| Formula | System | Method | Remark | Result |
|---|---|---|---|---|
| Ga dangling bond with N_3 back-bonding and an added F, near the Si3N4/GaN interface on the polar faces | 0.6 Å into the GaN from its (0001) gallium-face interface with Si3N4 (interface 1) | HSE06 | one site in one model; a metastable level; the glass itself may hold the carrier; a lower structure may be missing; the passivant also bonds to other atoms; the carrier is trapped on other atoms nearby; this method missed its lab check | transition level above valence band of GaN (+1/0) 0.63 eV |
| N vacancy close to the GaN(0001)/Al2SiO5 interface | 1.5 Å into the GaN from interface 1 (Ga-face (0001) GaN against Al2SiO5), site bonded to 4 Ga | HSE06 | one site in one model; one charge is only metastable; a charge may be bound only by the small cell; this method missed its lab check | transition level above valence band of GaN (-1/-2) 4.36 eV; transition level below conduction band of GaN (-1/-2) -1.15 eV; transition level above valence band of amorphous Al2SiO5 (-1/-2) 5.14 eV; transition level below conduction band of amorphous Al2SiO5 (-1/-2) 0.58 eV; transition level above valence band of GaN (-2/-3) 4.41 eV; transition level below conduction band of GaN (-2/-3) -1.20 eV |
| N vacancy close to the GaN(1-100)/SiO2 interface | 4.4 Å into the GaN from interface 1, site bonded to 4 Ga | r2SCAN | one site in one model; one charge is only metastable; the same calculation in HSE06 missed its lab check | transition level above valence band of GaN (+3/+2) -0.14 eV; transition level above valence band of GaN (+3/+1) -0.14 eV; transition level above valence band of GaN (+2/+1) -0.14 eV; transition level above valence band of GaN (0/-1) 2.51 eV |
| an O vacancy near the interface of HfO2 on GaN(0001) | 0.8 Å into the amorphous HfO2 from interface 1, the Ga face, (0001), of GaN against HfO2 | TASK | one site in one model; a metastable level in HSE06; includes a wider rearrangement of the stack; the same calculation in HSE06 missed its lab check | transition level above valence band of GaN (+1/0) 1.59 eV |